Computed values

amorphous ternary oxide containing gallium and zinc in a mole ratio of 1 to 1, O atom (of a hydroxyl; neighbours Zn at 1.91 Å (which has 4 O), Zn at 1.99 Å (3 O); H at 0.969 Å; 0.97 Å from the defect) at interstitial H (charge -1; as a hydroxyl; nearest metals Zn at 2.5 Å, Zn at 2.6 Å, Zn at 3.0 Å, Ga at 3.0 Å and Zn at 3.2 Å) / HSE06 on r2SCAN geometries (remark: such values missed their lab check; a learned potential made the glass; metals trap two of the electrons) / nuclear quadrupole coupling constant C_Q of ¹⁷O -7.28 MHz / η<sub>Q</sub> 0.54
monoclinic ZrO2 (P21/c), Ag on Zr's site, net spin 1 μB at charge -2 and 0 μB at charge -3 / r2SCAN (remark: such values missed their lab check) / luminescence band width at 0 K for capture of an electron by the defect with charge -2 0.45 eV
amorphous In-Ga-Zn-O (In:Ga:Zn = 3:2:1), O atom (bonded to 1 In and 2 Ga; 2.70 Å from the defect) at an O vacancy holding two H (charge +2; as one H on metal and a hydroxyl; the missing O was bonded to 2 In and 2 Ga; nearest metals Ga at 1.7 Å, In at 2.3 Å, In at 2.4 Å, Ga at 2.6 Å and In at 3.5 Å) / r2SCAN (remark: not checked against measurements; a learned potential made the glass; without the cell's charged background, about 0.2 eV higher per unit of positive charge; with the core hole its sign may differ) / initial-state O 1s core-level binding energy shift relative to the O average in the defect-free film 0.16 eV / initial-state ΔBE(O 1s) vs. the same atom without the defect 0.02 eV
C_O with an additional H near the a-SiO<sub>2</sub>/a-InGaZnO<sub>4</sub> interface, model 2, a-InGaZnO<sub>4</sub> side of interface 1, d = 6.6 Å / HISS (remark: one site in one model; includes a wider rearrangement of the stack; the passivant doesn't stay bonded at the defect; not checked against measurements) / E<sub>bind</sub> of H (isolated-atom reference, positive = stable against loss of the atom), same charge 0 with and without the atom 2.60 eV
one Zn atom on an otherwise adsorbate-free monoclinic HfO<sub>2</sub>(-111) slab / transition-state theory on rev-vdW-DF2 with r2SCAN+rVV10's prefactor (remark: the same calculation in r2SCAN+rVV10 missed its lab check on barriers; the search for paths was incomplete; only a scale, as the barrier is under 3 kT) / single-path hopping rate in the most favourable direction at 100 °C 1.5e+12 s⁻¹ / single-path hopping rate in the most favourable direction at 250 °C 3.4e+12 s⁻¹ / single-path hopping rate in the most favourable direction at 400 °C 5.4e+12 s⁻¹
slab model of the orthorhombic Pca21 HfO<sub>2</sub> (010) surface (free-standing, 6 cation layers), polar along c, bare 2×1 cell, Ti-doped (1 Ti for Hf per 53 Å² cell), dopants in the innermost layers / one-shot HSE06 on r2SCAN+rVV10 orbitals and geometries (remark: not checked against measurements; the k-mesh can miss a band edge) / IP (face with the higher vacuum level prior to doping) 8.94 eV / ionisation energy at the face with the lower vacuum level before doping 8.89 eV / EA on the side with the higher vacuum level before dopant incorporation 4.24 eV / electron affinity on the side that had the lower vacuum level in the undoped film 4.19 eV / calculated band gap (counting any surface states) 4.7 eV
V_O + N near the interface of o-HfO<sub>2</sub>(100) on amorphous SiO<sub>2</sub>, within orthorhombic-phase HfO<sub>2</sub> at a distance of 0.3 Å from interface 1 / HSE06 (remark: one site in one model; the defect moves or rebonds away from this site) / integrated spin density in charge state +3 2 Bohr magnetons / distance from the N atom to its nearest bonded neighbor, O, in the +3 charge state 1.215 Å / IAO-based partial atomic charge on N at total charge +3 -0.10 e / highest Hirshfeld atomic spin density, on N, q = +3 1.07 Bohr magnetons
α-Ga<sub>2</sub>O<sub>3</sub> (R-3c) doped with Zr on 6.25% of the Ga sites (2.6×10²¹ cm⁻³), regularly spaced neutral dopants, constrained to the pristine r2SCAN cell, no SO coupling / LAK on r2SCAN geometries (remark: not checked against measurements; dopant states pin the Fermi level, so the carrier count is an estimate) / ε<sub>F</sub> − ε<sub>c</sub> for rigid undoped-host bands at matched electron concentration 1.648 eV / g(E<sub>F</sub>) of the undoped host in the rigid-band model at equal electron concentration 2.7e+21 per eV per cm³